Calculated properties

At the r2SCAN molecular dynamics level, the recoil ejection of Cl from the surface of initially bare Si(100), with buckled dimers (p(2×2)), then modified (added Cl: 6.8 per nm²) (kick along the outward normal to the Cl atom, which has 1 Cl-Si bond to the surface and is outermost, 1.18 nm² cell at 0 K, one trajectory after a recoil of 5.109 eV) shows an increase in potential energy at t = 10.13 fs of 0.96 eV, an increase in potential energy at t = 22.52 fs of 2.16 eV, an increase in potential energy at t = 38.03 fs of 3.20 eV, an increase in potential energy at t = 58.63 fs of 4.00 eV and an increase in potential energy at t = 82.47 fs of 4.23 eV. According to r2SCAN molecular dynamics, one impact of a neutral 6.8 eV Xe atom on clean Pt(111) surface (incident at 30° from the normal, on a line that passes 1.34 Å from Pt at the top and 1.09 Å from Pt at the top, slab at 0 K, depths below the host's highest atom, negative above it) (remark: one trajectory, not a mean) has an increase in potential energy at t = 395.5 fs of 1.36 eV. According to r2SCAN molecular dynamics, one impact of a neutral 15 eV Ar atom on bare monoclinic HfO2(-111) (incident along the normal, on a line that passes 0.80 Å from O 1.2 Å below the top and 1.59 Å from Hf 1.2 Å below the top, slab at 0 K, depths below the host's highest atom, negative above it) (remark: the total energy wasn't well conserved; one trajectory, not a mean) has an increase in potential energy at t = 227.7 fs of 5.35 eV. According to r2SCAN molecular dynamics, one impact of a neutral 8 eV He atom on clean W(100) surface (incident along the normal, on a line that passes 0.70 Å from W at the top and 1.57 Å from W 1.5 Å below the top, slab at 0 K, depths below the host's highest atom, negative above it) (remark: one trajectory, not a mean) has an increase in potential energy at t = 96.1 fs of 0.23 eV. At the r2SCAN molecular dynamics level, one impact of a neutral 25 eV H atom on clean Cu(111) surface (incident along the normal, on a line that passes 0.71 Å from Cu at the top and 1.90 Å from Cu at the top, slab at 0 K, depths below the host's highest atom, negative above it) (remark: the total energy wasn't well conserved; one trajectory, not a mean; leaves out the loss to the electrons, which may be larger) shows an increase in potential energy at t = 0.1 fs of -0.10 eV, an increase in potential energy at t = 1 fs of -1.08 eV, an increase in potential energy at t = 1.9 fs of -2.16 eV, an increase in potential energy at t = 2.8 fs of -0.38 eV, an increase in potential energy at t = 3.8 fs of 6.46 eV and an increase in potential energy at t = 4.8 fs of -0.84 eV. According to r2SCAN molecular dynamics, one impact of a neutral 35 eV Ar atom on rearranged form of amorphous SiO2 with F (incident along the normal, aimed at a point 0.1 Å from the middle of the widest gap between the top atoms, on a line that passes 1.84 Å from F 0.5 Å below the top and 1.56 Å from O 1.2 Å below the top, slab at 0 K, depths below the host's highest atom, negative above it) (remark: the total energy wasn't well conserved; one trajectory, not a mean; a learned potential made the glass) has an increase in potential energy at t = 411.3 fs of 10.20 eV and an increase in potential energy at t = 452.8 fs of 9.44 eV. According to r2SCAN molecular dynamics, the recoil ejection of H from the surface of β-Si3N4(0001) with 6.0 NH2 and 6.0 NH per nm² (kick along the outward normal to the H atom, which has 1 H-N bond to the surface and is outermost, 1.50 nm² cell at 0 K, one trajectory after a recoil of 5.363 eV) has an increase in potential energy at t = 1.82 fs of 2.13 eV, an increase in potential energy at t = 4.51 fs of 4.14 eV, an increase in potential energy at t = 8.9 fs of 4.69 eV, an increase in potential energy at t = 15.69 fs of 4.87 eV and an increase in potential energy at t = 23.26 fs of 4.90 eV. At the r2SCAN molecular dynamics level, one impact of a neutral 5 eV Ar atom on graphite cut parallel to the (0001) plane (incident at 60° from the normal, on a line that passes 1.62 Å from C at the top and 0.99 Å from C at the top, slab at 0 K, depths below the host's highest atom, negative above it) (remark: the total energy wasn't well conserved; one trajectory, not a mean) shows an increase in potential energy at t = 88.4 fs of 0.90 eV, an increase in potential energy at t = 104 fs of 0.74 eV, an increase in potential energy at t = 119.6 fs of 0.63 eV, an increase in potential energy at t = 150.7 fs of 0.65 eV, an increase in potential energy at t = 166.3 fs of 0.42 eV and an increase in potential energy at t = 207.9 fs of 0.10 eV.